{"compound": "trigonal DyMg2S3", "space_group": "P-3m1, No. 164", "method": "r2SCAN+rVV10", "absolute reflectance anisotropy between polarizations at 1550 nm [points]": 79}
{"compound": "orthorhombic NbO2", "space_group": "Pbcn, No. 60", "method": "r2SCAN+rVV10", "absolute reflectance anisotropy between polarizations at 1550 nm [points]": 19}